O interstitial in amorphous In-Ga-Zn-O (In:Ga:Zn = 5:1:6), peroxide configuration when the defect charge is 0, one O coordinated by Zn (2.04 Å) and In (2.22 Å), the other by three In (2.36, 2.44, 2.47 Å), Fermi energy at the conduction band edge, referenced to ½O2; DFT-r2SCAN (remark: a learned potential made the glass; not checked against measurements, and a related check on crystals missed; a single hole may be bound too weakly; one site in one model; includes a lasting rearrangement of the glass); defect formation energy, q = -1 0.28 eV
PO adsorbed on Co/Si-terminated CoSi(100); r²SCAN+rVV10//rev-vdW-DF2 (remark: the same calculation in rev-vdW-DF2 missed its lab check; the energy of spin polarization is rev-vdW-DF2's; the slab's lower magnetic state isn't used); formation energy relative to H2O(g), PH3(g) and H2(g) -1.28 eV
self-trapped holes (a peroxide at charge +2) in amorphous In-Ga-Zn oxide (In:Ga:Zn = 2:1:1), on atoms within a few Å of an O site at the top of the valence band, originally bonded to Zn at 1.92 Å, In at 2.06 Å, In at 2.13 Å, Fermi level at the conduction band minimum, against the perfect film; HSE06 (relaxed in HSE06) (remark: a learned potential made the glass; not checked against measurements, and a related check on crystals missed; one site in one model); defect formation energy, q = +2 2.93 eV; defect formation energy, q = +1 1.72 eV
CH2NH2 on the (111) surface of nickel; r²SCAN+rVV10//rev-vdW-DF2 (remark: the same calculation in rev-vdW-DF2 missed its lab check); formation energy relative to CH4(g), NH3(g) and H2(g) 0.66 eV
Ti(N(CH3)2)(NH3)Cp adsorbed on N/Ti-terminated TiN(100); RPBE//rev-vdW-DF2 (remark: the same calculation in rev-vdW-DF2 missed its lab check); formation energy relative to Ti(s), CH4(g), NH3(g) and H2(g) 7.89 eV
SiBrCl2* on Si-terminated TaSi2(10-12); RPBE//rev-vdW-DF2 (remark: the same calculation in rev-vdW-DF2 missed its lab check; some starts fell apart, so it may be short-lived); formation energy relative to HCl(g), SiH4(g), HBr(g) and H2(g) -2.15 eV
Cl interstitial in amorphous In-Ga-Zn-O (In:Ga:Zn = 3:2:1), site with chloride when q = -1, Cl–Zn and Cl–Ga bond lengths 2.29 and 2.57 Å respectively, n-type limit with EF at the CBM, vs. 1/2 Cl2; HISS (remark: a learned potential made the glass; not checked against measurements; one site in one model); defect formation energy, q = -1 -0.32 eV
interstitial molecular N2 in amorphous gallium zinc oxide (Ga:Zn = 1:5), site next to a void, relaxing at q = 0 to an N2 molecule with one N–Zn bond of 2.43 Å and no metal bond on the other N, Fermi level at the CBM, referenced to gas-phase N2; DFT-r2SCAN (remark: a learned potential made the glass; not checked against measurements; without dispersion; one site in one model); defect formation energy, q = 0 1.06 eV
COH–TiSi2(131) adsorption system (Strukturbericht C54 substrate, Si/Ti termination, Miller indices in the a < b < c setting); optB88-vdW//rev-vdW-DF2 (remark: the same calculation in rev-vdW-DF2 missed its lab check); formation energy relative to CH4(g), H2O(g) and H2(g) 1.48 eV
CH3C(O)N on the (0001) surface of cobalt; r²SCAN+rVV10//rev-vdW-DF2 (remark: the same calculation in rev-vdW-DF2 missed its lab check); formation energy relative to CH4(g), NH3(g), H2O(g) and H2(g) 2.04 eV
hydrogen interstitial near the heterointerface of an amorphous HfO2 film on amorphous InGa3Zn2O8, distance to interface 2 = 0.9 Å, in a-InGa3Zn2O8, CN(O) = 1 at q = +1, CN(Hf) = 1 and CN(Zn) = 2 at q = -1, EF - E_VBM(a-InGa3Zn2O8) = 0, μ referenced to H2 molecules; DFT-HSE06 (remark: one site in one model; not checked against measurements); formation energy (q = +1) -3.03 eV; formation energy (q = -1) 4.03 eV
RuO(dmpd) adsorbed on Ru(0001), dmpd: 2,4-dimethylpentadienyl; RPBE//rev-vdW-DF2 (remark: the same calculation in rev-vdW-DF2 missed its lab check); formation energy relative to Ru(s), CH4(g), H2O(g) and H2(g) 8.45 eV
oxygen vacancy near the a-ZrO2/a-Al2O3 interface, 4.2 Å into the a-ZrO2 layer from interface 1, bonded to 3 Zr, EF at EV(a-ZrO2), reference: O2 molecules; DFT-HSE06 (remark: one site in one model; not checked against measurements); formation energy (q = +1) 1.81 eV; formation energy (q = 0) 6.12 eV; formation energy (q = -1) 10.84 eV; formation energy (q = -2) 15.64 eV
N on O's site in amorphous InGaZnO4 (cooled at 3 K/ps), at an O site originally bonded to Zn at 1.99 Å, In at 2.03 Å, In at 2.05 Å, Fermi level at the conduction band minimum, against ½N2 and ½O2; DD-PBE0 (remark: a learned potential made the glass; not checked against measurements, and a related check on crystals missed; a single hole may be bound too weakly; one site in one model); defect formation energy, q = 0 4.64 eV
interstitial H near the interface of HfO2/SiO2 on Si0.5Ge0.5(001) strained to Si, 3.0 Å into the amorphous SiO2 from interface 2, the first interface of SiO2 with HfO2, bonded to 1 O at charge +1, bonded to 1 Si at charge -1, Fermi level at the VBM of Si0.5Ge0.5, against H2 molecules; DFT-HSE06 (remark: one site in one model; a lower state of another sort isn't counted; not checked against measurements); formation energy (q = +1) 1.48 eV
a-InGaZnO (In:Ga:Zn = 1:1:2) with one O atom replaced by F, nearest neighbors of the original O atom: Ga (1.92 Å), Zn (1.94 Å), Zn (2.03 Å), In (2.20 Å), EF = EC, vs. ½F2 and ½O2; DD-PBE0 (remark: a learned potential made the glass; not checked against measurements; one site in one model; the ion has left its site, so it's more like an interstitial near a neutral vacancy; includes a lasting rearrangement of the glass); defect formation energy, q = -1 0.45 eV
atomic Si adsorbed on Ni/Si-terminated NiSi(111) precovered with 7.8 O per nm², 1.16 nm² cell; RPBE//rev-vdW-DF2 (remark: the same calculation in rev-vdW-DF2 missed its lab check on clean surfaces; the surface itself rearranges; the layer rearranges into a lower form than its reference; the layer has a lower arrangement that the search missed; the search may have missed a lower arrangement of the layer); formation energy with SiH4(g) and H2(g) as reference states -0.66 eV; weakening of adsorption relative to the clean surface (positive if weaker) -0.18 eV
a-InGaZnO (In:Ga:Zn = 5:1:3) with one O atom replaced by F, O site, original bond lengths 2.10 Å (Zn) and 2.10, 2.12, 2.33 Å (In), Fermi energy at the CBM, relative to ½F2 and ½O2; HISS (remark: a learned potential made the glass; not checked against measurements; one site in one model; the ion has left its site, so it's more like an interstitial near a neutral vacancy); defect formation energy, q = -1 0.25 eV
cyclo[CCH(O)CH2CH2CCHCH2CH2] adsorbed on Rh(211); optB88-vdW//rev-vdW-DF2 (remark: the same calculation in rev-vdW-DF2 missed its lab check); formation energy relative to H2O(g), CH4(g) and H2(g) 6.93 eV
N dopant at the O site of amorphous In-Zn-O with cation ratio In:Zn = 2:1, former O site (originally 3 × In at 2.09/2.22/2.25 Å, 1 × Zn at 2.47 Å), EF at CB edge, vs. 1/2 N2 and 1/2 O2; DFT-r2SCAN (remark: a learned potential made the glass; not checked against measurements, and a related check on crystals missed; one site in one model); defect formation energy, q = +1 3.75 eV
RuH2(PF3)2 adsorbed on the Al-terminated RuAl(100) surface precovered with 7.4 Al atoms/nm², periodic surface cell of 1.07 square nanometres; rev-vdW-DF2 (remark: this method missed its lab check on clean surfaces); formation energy relative to Ru(s), HF(g), PH3(g) and H2(g) -6.36 eV
Ti(C2H5)F3 adsorbed on the Al-terminated (110) surface of γ-TiAl; optB88-vdW//rev-vdW-DF2 (remark: the same calculation in rev-vdW-DF2 missed its lab check); formation energy relative to Ti(s), CH4(g), HF(g) and H2(g) -5.65 eV
F interstitial in amorphous In-Ga-Zn-O (In:Ga:Zn = 1:4:1), site of a twofold-coordinated fluoride anion at charge -1, F–Ga and F–In distances of 2.06 and 2.14 Å respectively, Fermi energy at the conduction band edge, with respect to ½F2; HSE06 (relaxed in HSE06) (remark: a learned potential made the glass; not checked against measurements; one site in one model); defect formation energy, q = -1 -3.34 eV
oxygen vacancy near the a-Al2O3/a-In3GaZn2O8 interface, site in the amorphous Al2O3 film, 2.1 Å off interface 2, CN = 2 (Al), electron chemical potential at the a-In3GaZn2O8 VBM, with respect to O2 molecules; HISS (remark: one site in one model; not converged with the cell's size; a lower structure may be missing; not checked against measurements); formation energy (q = +2) -1.58 eV